With r2SCAN, we obtain for a neutral S-on-Se antisite (next to 1 Hf and 2 Zr) in a sheet of Hf<sub>2</sub>ZrS<sub>3</sub>Se<sub>3</sub> (cell size N<sub>atoms</sub> = 27) an ionisation energy of 6.12 eV. Calculations on a (11-20) slab of trigonal MgBe<sub>3</sub>O<sub>4</sub> in P3m1 (7.2 Å thick film) with PBE yield an ionisation energy of 5.99 eV. Calculations on the (0001) surface of beta-Ge3N4 in P63/m (7.7 Å film) with WC yield an ionisation energy of 5.79 eV. With PBE, we obtain for a (110) slab of orthorhombic TiSnS<sub>4</sub> in Imma (7.6 Å thick film) an ionisation energy of 6.20 eV. Calculations on a sheet of InSbSe3 in R3m (1 layer) with LDA (remark: doubtful) yield an ionisation energy of 5.34 eV. Calculations on a neutral Bi-on-Sb antisite in a sheet of BiSbSe<sub>2</sub>Te (cell size N<sub>atoms</sub> = 20) with PBE0@PBE yield an ionisation energy of 6.14 eV. With LDA, we obtain for a (10-10) slab of wurtzite zinc(II) selenide in P6<sub>3</sub>mc (6.9 Å thick film) an ionisation energy of 5.74 eV. When ZnSe (phase not stated) is measured, the ionisation energy is 6.82 eV (photothreshold). Calculations on a (010) slab of monoclinic Ga<sub>2</sub>AsN in Cm (10.7 Å thick film) with PBE yield an ionisation energy of 5.29 eV. With PBE, we obtain for a (001) slab of MgO (magnesia) (8.3 Å thick film) an ionisation energy of 5.16 eV. In experiments on MgO (Fm-3m), the ionisation energy is 9.1 eV (UPS). Calculations on a sheet of WSSe in P-3m1 (3 layers) with PBE+D3(BJ) (remark: doubtful) yield an ionisation energy of 5.19 eV. With PBEsol, we obtain for the (110) surface of Si3C2Ge in C2221 (4.5 Å film) an ionisation energy of 4.25 eV. Calculations on the (10-10) surface of wurtzite MgTe in P63mc (7.9 Å film) with r2SCAN yield an ionisation energy of 6.09 eV. With PBE, we obtain for a neutral Se-site vacancy in a sheet of PtSe<sub>2</sub> (platinum diselenide) (cell size N<sub>atoms</sub> = 36) (remark: doubtful) an ionisation energy of 5.31 eV. With PBE, we obtain for the (11-20) surface of In2PSb in R3m (6.7 Å film) an ionisation energy of 4.86 eV. Calculations on a (10-10) slab of AlN (aluminum nitride) (16.1 Å thick film) with HSE06@PBE yield an ionisation energy of 6.53 eV. In the lab, AlN (P63mc) shows an ionisation energy of 9.5 eV (air-exposed epitaxial film, unchanged after sputter and anneal, synchrotron ARUPS). Calculations on a (0001) slab of rhombohedral Y<sub>2</sub>O<sub>3</sub> (yttria) in R-3c (10.1 Å thick film) with HSE06 yield an ionisation energy of 4.50 eV. With LDA, we obtain for a (010) slab of orthorhombic In<sub>2</sub>GaAs<sub>2</sub>Sb in Imm2 (19.3 Å thick film) an ionisation energy of 4.67 eV. Calculations on a (11-20) slab of rhombohedral ordered Ga<sub>0.5</sub>Al<sub>0.5</sub>P in R3m (3.9 Å thick film) with PBEsol yield an ionisation energy of 5.81 eV. Calculations on a (010) slab of orthorhombic calcium hydride (5.4 Å thick film) with PBEsol yield an ionisation energy of 4.52 eV. Calculations on the (11-20) surface of MgCdSSe in R3m (6.2 Å film) with PBEsol yield an ionisation energy of 5.98 eV. With PBEsol, we obtain for a (11-20) slab of trigonal ordered Mg<sub>0.5</sub>Zn<sub>0.5</sub>O in P3m1 (4.9 Å thick film) an ionisation energy of 5.77 eV. Calculations on a (010) slab of orthorhombic ordered Ge<sub>0.5</sub>Si<sub>0.5</sub>O<sub>2</sub> in Pmn2<sub>1</sub> (17.3 Å thick film) with PBE+D3 yield an ionisation energy of 8.28 eV. With r2SCAN+D3(BJ), we obtain for a two-dimensional (2D) nanosheet of monoclinic ZrSnS<sub>4</sub> in P2/m (2L) an ionisation energy of 6.91 eV. Calculations on a (0001)-oriented slab of MgSnO<sub>3</sub> (magnesium metastannate) (about 10 Å thick, with calcium in place of the outermost magnesium) with PBE yield an ionisation energy of 3.63 eV.